According to r2SCAN on HSE06 geometries, a molybdenum-for-aluminum substitution in sapphire (Al2O3) (charge 0, spin 3/2, about C3 symmetry, nucleus: Mo with 6 O at 2.03 to 2.08 Å, part of the defect and with the most spin) has a N↑ − N↓ in the atom's Voronoi cell of 2.354 electrons.

At the r2SCAN on HSE06 geometries level, a nitrogen-for-oxygen substitution adjacent to a lithium interstitial defect in baddeleyite-type HfO2 (charge -1, spin 1/2, on the O site with 4 Hf at a mean 2.20 Å, about C1 symmetry, nucleus: Hf with 6 O at 2.07 to 2.30 Å, 1 N at 2.16 Å and 1 Li at 2.68 Å, 3.34 Å from the atom with the most spin) (remark: this charge is never the stable one) shows a N↑ − N↓ in the atom's Voronoi cell of 0.112 electrons.

According to r2SCAN on HSE06 geometries, a magnesium-for-silicon substitution adjacent to a fluorine interstitial defect in 4H-SiC (P63mc) (4H polytype, charge +1, spin 1, on the quasi-cubic site of Si, about Cs symmetry, nucleus: Si with 4 C at 1.85 to 1.95 Å and 1 Mg at 2.58 Å, 1.87 Å from the atom with the most spin, mean of 2 alike) has a N↑ − N↓ in the atom's Voronoi cell of 0.006 electrons.

According to HSE06, a cobalt interstitial defect in GaAs (charge +1, spin 1, about Td symmetry, nucleus: Co with 4 Ga at 2.57 Å and 6 As at 2.83 Å, part of the defect and with the most spin) has a N↑ − N↓ in the atom's Voronoi cell of 1.897 electrons, a s contribution to the site's PAW-sphere spin magnetisation of 0.010 electrons, a l = 1 component of the spin population in the atom's PAW sphere of 0.008 electrons and a Nd↑ − Nd↓ in the atom's PAW sphere of 1.873 electrons.

According to DD-PBE0 on HSE06 geometries, a zinc substitutional adjacent to a cobalt interstitial defect in Si (charge -1, spin 1, about C3v symmetry, nucleus: Co with 1 Zn at 2.40 Å and 9 Si at 2.48 to 2.78 Å, part of the defect and with the most spin) has a N↑ − N↓ in the atom's Voronoi cell of 1.540 electrons.

At the HSE06 level, a tungsten-for-hafnium substitution adjacent to an yttrium-for-hafnium substitution in HfZrO4 (Pc) (polar orthorhombic phase, Hf and Zr in alternate (001) planes, charge 0, spin 1/2, about C1 symmetry, nucleus: Zr with 7 O at 2.02 to 2.27 Å, 3.41 Å from the atom with the most spin) shows a N↑ − N↓ in the atom's Voronoi cell of 0.007 electrons, a s contribution to the site's PAW-sphere spin magnetisation of 0.002 electrons and a Nd↑ − Nd↓ in the atom's PAW sphere of 0.005 electrons.

At the r2SCAN on HSE06 geometries level, Cr on C's site in C (Fd-3m) (charge -1, spin 1/2, about D2d symmetry, nucleus: C with 4 C at 1.54 to 1.56 Å, 2.95 Å from the atom with the most spin, mean of 8 alike) shows a N↑ − N↓ in the atom's Voronoi cell of -0.001 electrons.

According to HSE06, F on O's site next to a vacancy of O in HfSiO4 (I41/amd) (charge 0, spin 1/2, about Cs symmetry, nucleus: Hf with 7 O at 2.08 to 2.27 Å, 2.98 Å from the atom with the most spin) (remark: this charge is never the stable one) has a N↑ − N↓ in the atom's Voronoi cell of 0.061 electrons, a s contribution to the site's PAW-sphere spin magnetisation of 0.002 electrons, a l = 1 component of the spin population in the atom's PAW sphere of 0.001 electrons and a Nd↑ − Nd↓ in the atom's PAW sphere of 0.040 electrons.

At the HSE06 level, F on O's site next to Ti on Mg's site in MgO (Fm-3m) (charge +1, spin 1, about C4v symmetry, nucleus: Ti with 5 O at 2.13 to 2.16 Å and 1 F at 2.24 Å, part of the defect and with the most spin) shows a N↑ − N↓ in the atom's Voronoi cell of 1.683 electrons, a s contribution to the site's PAW-sphere spin magnetisation of 0.009 electrons, a l = 1 component of the spin population in the atom's PAW sphere of 0.010 electrons and a Nd↑ − Nd↓ in the atom's PAW sphere of 1.596 electrons.